Computed values

We ran r²SCAN+rVV10 on W2Mo2SSe7 [P3m1] (+1.5% (0001) biaxial strain) and found that its strain normal to the (0001) plane is -0.678 %. We ran DFT (PBEsol) on Co2Pd8Ga [C2/m] and found that its calculated band gap is 0.00 eV.